DFT results

Formula, System, Theory, Remark, Result
amorphous oxide of Ga and Zn in the atomic ratio 5:1, "Ga atom (with a share of the trapped electrons; neighbours O at 1.84, 1.84 and 1.87 Å; nearest metal Ga at 2.39 Å; 1.76 Å from the defect) at an O vacancy with one H 2.2 Å away (charge -1; as H on metal; the missing O was bonded to 2 Ga and 1 Zn; the metals nearest to the vacant site are Ga at 1.6 Å, Ga at 1.7 Å, Zn at 2.4 Å, Ga at 3.0 Å and Ga at 3.1 Å)", r2SCAN meta-GGA, such values missed their lab check; a learned potential made the glass; metals trap two of the electrons, ⁷¹Ga NMR quadrupolar coupling parameter C_Q -12.5 MHz; η (EFG) 0.63
amorphous In-Ga oxide (In:Ga = 1:5), "Ga atom (bonded to 5 O; 3.58 Å from the defect) at an O vacancy holding one H (charge +1; as H on metal; the missing O was bonded to 4 Ga; nearest metals Ga at 1.9 Å, Ga at 2.2 Å, Ga at 2.3 Å, Ga at 2.5 Å and Ga at 3.3 Å)", r2SCAN meta-GGA, such values missed their lab check; a learned potential made the glass, ⁷¹Ga NMR quadrupolar coupling parameter C_Q -24.5 MHz; η (EFG) 0.39
Ga2O3 in the amorphous phase, "Ga atom (bonded to 5 O; to 4 O without the defect; 3.51 Å from the defect) at an O vacancy (charge +2; the missing O was bonded to 3 Ga; nearest metals Ga at 1.9 Å, Ga at 2.4 Å, Ga at 2.7 Å, Ga at 3.0 Å and Ga at 3.2 Å)", LAK on r²SCAN geometries, such values missed their lab check; a learned potential made the glass, ⁷¹Ga NMR quadrupolar coupling parameter C_Q -19.4 MHz
a-In–Ga–Zn–O with cation ratio In:Ga:Zn = 1:4:1, "Ga atom (bonded to 4 O; 3.91 Å from the defect) at an O vacancy (charge 0; the missing O was bonded to 1 In and 2 Ga; nearest metals Ga at 1.3 Å, In at 1.9 Å, Ga at 2.0 Å, Zn at 3.3 Å and Ga at 3.4 Å)", HSE06 on r²SCAN geometries, such values missed their lab check; a learned potential made the glass, ⁷¹Ga NMR quadrupolar coupling parameter C_Q 13.6 MHz